First-principles data

According to DFT-HSE06, Te_Si at the MoSi$_{2}$(110)/Si(111) interface (at a coverage of 1.95 × 10¹⁴ atoms cm⁻²) (remark: the contact is strongly strained; a lone dopant may differ; an idealized interface; the same calculation in r2SCAN failed its lab check) has a relative energy E$_{rel}$ on an interior Si lattice site (main interface site taken as zero) of 1.70 eV, a solute energy relative to the main interface site (Si site, third atomic layer on the Si side) of 1.79 eV, a ΔE$_{site}$ (Si-substitutional, at interface, main interface site = 0) of 0.06 eV, a total energy with the impurity replacing Si in the first atomic layer of MoSi$_{2}$ minus that with it at the main interface site of 0.00 eV and an energy for Si-site substitution in the MoSi$_{2}$ interior with respect to the main interfacial site of 3.45 eV.

At the r2SCAN+rVV10 level, hexagonal NbB$_{2}$(10$\bar{1}$1) on a tetragonal AgGaS$_{2}$(101) substrate shows a shortest interatomic distance across the interface of 1.89 Å and an interfacial dipole of -0.01 eV.